Computed values

When La6TeO12(0001) surface (space group R-3, #148) is calculated with G0W0 from r²SCAN, with the vacuum from r²SCAN, the electron affinity by G0W0 is 1.80 eV and the ionisation energy by G0W0 at the most stable face is 6.98 eV.

We ran band alignment in G0W0 (on r²SCAN's bands) on the (001) surface of BiInTe (space group Pnma) and found that its electron affinity by G0W0 is 4.51 eV.

We ran G0W0 from r²SCAN, with the vacuum from r²SCAN on Ca2TiO4(111) surface (space group Pbam, #55) (remark: the crystal distorts in a learned potential) and found that its electron affinity by G0W0 is 1.07 eV and its ionisation energy by G0W0 at the most stable face is 5.93 eV.

We ran G0W0 from r²SCAN, with the vacuum from r²SCAN on the (001) surface of Rb2Te3O7 (space group P-1) (remark: about 0.7 eV more on a face of like energy) and found that its electron affinity by G0W0 is 0.89 eV and its ionisation energy by G0W0 at the most stable face is 6.16 eV.

We ran band alignment in G0W0 (on r²SCAN's bands) on orthorhombic magnesium germanium nitride(010) surface and found that its electron affinity by G0W0 is 2.41 eV.

When the (10-10) surface of wurtzite AlN (space group P63mc) is calculated with G0W0 from r²SCAN, with the vacuum from r²SCAN, the electron affinity by G0W0 is 1.11 eV and the ionisation energy by G0W0 at the most stable face is 7.48 eV. Measurements on AlN (P63mc) find an electron affinity of 1.9 eV and an ionisation energy of 9.5 eV (air-exposed epitaxial film, unchanged after sputter and anneal, synchrotron ARUPS).

When the (101) surface of SrGaH5 (space group Pnma) is calculated with G0W0 from r²SCAN, with the vacuum from r²SCAN, the electron affinity by G0W0 is 1.55 eV and the ionisation energy by G0W0 at the most stable face is 7.31 eV.

When the (010) surface of Na2ZnSiO4 (space group Pc) is calculated with G0W0 from r²SCAN, with the vacuum from r²SCAN, the electron affinity by G0W0 is 1.30 eV and the ionisation energy by G0W0 at the most stable face is 7.81 eV.

We ran G0W0 from r²SCAN, with the vacuum from r²SCAN on Sr6CdHf(BO3)6(11-20) surface (space group R-3, #148) (remark: about 1.6 eV more on a face of like energy) and found that its electron affinity by G0W0 is -0.93 eV and its ionisation energy by G0W0 at the most stable face is 6.10 eV.

We ran G0W0 from r²SCAN, with the vacuum from r²SCAN on the (10-11) surface of palmierite-type Ba3Nb2O8 (space group R-3m) (remark: about 1.4 eV more on a face of like energy; the crystal distorts in a learned potential) and found that its electron affinity by G0W0 is -0.42 eV and its ionisation energy by G0W0 at the most stable face is 6.29 eV.

When alpha-LiSiON(010) surface is calculated with G0W0 from r²SCAN, with the vacuum from r²SCAN, the electron affinity by G0W0 is -0.80 eV and the ionisation energy by G0W0 at the most stable face is 7.53 eV.